Task: estimate the hybrid DFT (HSE06) result for monoclinic As₄CuLiNa₁₀ (P2/m).
Answer: computed energy gap 0.8 eV